Within r2SCAN, LiRh8 (P-3m1, #164) (spin polarisation off) is found to have a density of 11.20 g/cm³, a cohesive energy of 5.00 eV/atom and a states at Fermi level of 1.115 per eV per atom. Within r2SCAN, YbRu2P2 (I4/mmm) is found to have a density of 9.33 g/cm³, an energy above competing phases of -132 meV/atom, a cohesive energy of 5.37 eV/atom and a states at Fermi level of 0.45 per eV per atom.